* F6 Pb1 Rb2 Sr1 in P2<sub>1</sub>/c, element: F, temperature: 800, vacancies: 0: PET-MAD corrected by r²SCAN+U, by classical dynamics (remark: an upper limit) log10 tracer self-diffusion coefficient of fluorine at 800 K with no defects introduced (DFT-corrected force-field MD, value or upper bound) -7.18 cm²/s, log₁₀ σ_F (ionic, 800 K, perfect crystal, value or upper limit) -2.51 log₁₀ of S/cm
* F11 Pb3 Ta1 in Fmmm, element: F, temperature: 800, vacancies: 0: PET-MAD corrected by r²SCAN+rVV10, by classical dynamics log10 tracer self-diffusion coefficient of fluorine at 800 K with no defects introduced (DFT-corrected force-field MD, value or upper bound) -5.58 cm²/s, log₁₀ σ_F (ionic, 800 K, perfect crystal, value or upper limit) -0.56 log₁₀ of S/cm